DFT results

Calculations on La₃Pd₄Zn₄ (space group No. 71) with r2SCAN+rVV10 yield a degree of elongation of the equilibrium particle shape of 1.03, a flatness of the Wulff polyhedron of 1.055, a Wulff area ratio A_{hkl}/A_total for the dominant form of 30 %, a weighted surface energy γ̄ (Wulff shape) of 1.24 J m-2, a formation energy at a particle size of 5 nm of -0.512 eV atom⁻¹ and an equilibrium morphology sphericity of 0.96.
With r2SCAN+rVV10, we obtain for Sc₂BiS (space group No. 166) a degree of elongation of the equilibrium particle shape of 1.05, a flatness of the Wulff polyhedron of 1, a Wulff area ratio A_{hkl}/A_total for the dominant form of 100 %, a weighted surface energy γ̄ (Wulff shape) of 0.624 J m-2 and a formation energy at a particle size of 5 nm of -1.300 eV atom⁻¹.
Calculations on HfTiP (space group No. 62) with r2SCAN yield a degree of elongation of the equilibrium particle shape of 1.02, a flatness of the Wulff polyhedron of 1.03, a Wulff area ratio A_{hkl}/A_total for the dominant form of 32.8 %, a weighted surface energy γ̄ (Wulff shape) of 2.09 J m-2, a formation energy at a particle size of 5 nm of -0.953 eV atom⁻¹ and an equilibrium morphology sphericity of 0.96.
Calculations on Sr₉Sn₃O₂ (space group No. 164) with r2SCAN+rVV10 (remark: with most of the surface rearranged) yield a degree of elongation of the equilibrium particle shape of 1, a flatness of the Wulff polyhedron of 1.021, a Wulff area ratio A_{hkl}/A_total for the dominant form of 48 %, a weighted surface energy γ̄ (Wulff shape) of 0.68 J m-2, a formation energy at a particle size of 5 nm of -1.198 eV atom⁻¹ and an equilibrium morphology sphericity of 0.93.